Relaxed structures from a DFT study of a free-standing (100) film of 6 cation layers cut from non-polar orthorhombic (Pbcn) ZrO2; indexed on a 5.0 × 5.6 × 5.2 Å cell, at +3% biaxial strain, bare

They can include metastable forms, forms that only their symmetry keeps from distorting, and reference structures, such as a clean host or a free molecule. Many lattices were held, and may come from another functional. Learned potentials proposed many of the starting structures, and made any amorphous part.

A film (24 O and 12 Zr atoms), relaxed in r2SCAN+rVV10:
36
Lattice="5.3385 0 0 0 5.7835 0 0 0 28.7" pbc="T T F"
O 3.045 1.667 6.981
O 2.29 4.558 6.98
Zr 1.933 0.43 8.037
Zr 3.401 3.322 8.037
O 0.192 0.95 9.101
O 5.142 3.842 9.1
O 2.515 2.117 9.405
O 2.819 5.008 9.405
Zr 0.863 2.673 10.459
Zr 4.472 5.565 10.459
O 5.043 1.492 11.608
O 0.292 4.384 11.608
O 3.002 0.034 11.97
O 2.333 2.925 11.971
Zr 3.559 1.772 13.106
Zr 1.776 4.663 13.106
O 5.158 2.326 14.318
O 0.178 5.218 14.318
O 2.489 0.566 14.382
O 2.847 3.458 14.382
Zr 0.89 1.121 15.594
Zr 4.446 4.012 15.594
O 0.334 2.858 16.729
O 5.004 5.75 16.73
O 2.375 1.4 17.092
O 2.963 4.292 17.092
Zr 3.534 0.219 18.241
Zr 1.804 3.111 18.241
O 5.187 0.775 19.296
O 0.152 3.667 19.295
O 2.864 1.942 19.599
O 2.475 4.833 19.6
Zr 4.605 2.462 20.663
Zr 0.734 5.354 20.663
O 0.379 1.225 21.72
O 4.962 4.117 21.72
